With HSE06, we obtain for hexagonal scandium antimonide (ScSb) in P63/mmc (relaxed from the NiAs structure type) a polycrystalline shear wave velocity of 2.858 km/s and a Debye temperature (elastic) of 319.4 K.
With PBEsol, we obtain for MgCu2SiSSe3 in Cm a polycrystalline shear wave velocity of 2.380 km/s and a Debye temperature (elastic) of 289.9 K.
With PBEsol, we obtain for rhombohedral Co3 Ga1 Mn2 S8 in R-3m (remark: not the ground state) a polycrystalline shear wave velocity of 2.939 km/s and a Debye temperature (elastic) of 389.0 K.
With PBEsol, we obtain for tetragonal Cr1 Pt12 Zn3 in P4/mmm a polycrystalline shear wave velocity of 2.258 km/s and a Debye temperature (elastic) of 309.5 K.
With r²SCAN, we obtain for tetragonal Cr1 Fe2 Ni5 in I4/mmm (remark: doubtful: it relaxed to a cell whose proportions differ from the given one's by over 8%) a polycrystalline shear wave velocity of 3.129 km/s and a Debye temperature (elastic) of 462.1 K.
With GAM, we obtain for orthorhombic I3 In2 Na1 in Immm a polycrystalline shear wave velocity of 1.159 km/s and a Debye temperature (elastic) of 108.7 K.
Calculations on orthorhombic Cd1 Hg1 Se1 Te1 in Fmm2 with Stillinger-Weber (force field) yield a polycrystalline shear wave velocity of 1.693 km/s and a Debye temperature (elastic) of 179.9 K.
With MACE-MPA-0 (machine-learned potential), we obtain for monoclinic Ba2 Co1 Mg4 Pt1 in Pm a polycrystalline shear wave velocity of 2.142 km/s and a Debye temperature (elastic) of 236.0 K.
With optPBE-vdW, we obtain for orthorhombic K2 Li1 Sb1 in Cmcm a polycrystalline shear wave velocity of 1.912 km/s and a Debye temperature (elastic) of 192.0 K.
With r²SCAN, we obtain for Ga2B4As3Sb3 in P3m1 a polycrystalline shear wave velocity of 3.564 km/s and a Debye temperature (elastic) of 439.4 K.
Calculations on cubic Ge1 Ir1 Mn1 Mo1 in F-43m with r²SCAN (remark: doubtful) yield a polycrystalline shear wave velocity of 2.809 km/s and a Debye temperature (elastic) of 387.3 K.
Calculations on orthorhombic Al2 Bi1 O8 Sb1 in Immm with r²SCAN yield a polycrystalline shear wave velocity of 4.191 km/s and a Debye temperature (elastic) of 630.7 K.